Calculated properties

## wurtzite CdTe(11-20) slab in P63mc, 4.6 Å film
GGA-PBEsol results
average nearest-neighbor distance ⟨d_NN⟩: 2.735 Å
film thickness measured between the outermost atomic centers: 2.784 Å
shortest interatomic distance d_min: 2.735 Å

## m-ZrO2, N dopant on an O site (4-fold site), 12.5% N
r²SCAN results
cell spin magnetic moment: 1 Bohr magnetons
maximum spin magnetic moment on a single atom: 0.517 Bohr magnetons

## Lu4S5O in C2, (100) surface, 19.6 Å film
HSE06+D3(BJ) results
electron affinity (EA): 2.63 eV

## Na2ReBr6, two-dimensional crystal
GGA-PBEsol results
maximum spin magnetic moment on a single atom: 2.166 Bohr magnetons

## W2MoSi6(110) slab in I4/mmm, 4.5 Å film
r²SCAN results
theoretical band gap E_g: 0.00 eV

## Cs2SiF6(110) slab in Fm-3m, 9.4 Å film
r2SCAN+rVV10 results
surface energy: 0.26 J m-2

## half-Heusler ScPdSb
r²SCAN results
enthalpy of formation: -1.15 eV per atom

## LaCu2Ge2(100) slab in I4/mmm, 8.4 Å film
GGA-PBEsol results
average nearest-neighbor distance ⟨d_NN⟩: 2.550 Å
film thickness measured between the outermost atomic centers: 6.592 Å
shortest interatomic distance d_min: 2.381 Å